Simulation summary

formula, case, method, remark, ¹⁷O quadrupole coupling constant (C_Q) [MHz]
amorphous InGaZnO₄ (a-InGaZnO₄), "O atom (bonded to 1 Ga and 3 Zn; 3.41 Å from the defect) at interstitial H (charge -1; as a hydroxyl; nearest metals Zn at 2.3 Å, Ga at 2.4 Å, Zn at 2.6 Å, Ga at 2.7 Å and Zn at 2.7 Å)", LAK on r2SCAN geometries, "such values missed their lab check; a learned potential made the glass; the structure isn't a minimum in HSE06; it may ionize in a larger cell; metals trap two of the electrons, and in HSE06 such forms are almost never as stable as charge +1; includes a lasting rearrangement of the glass", 2.67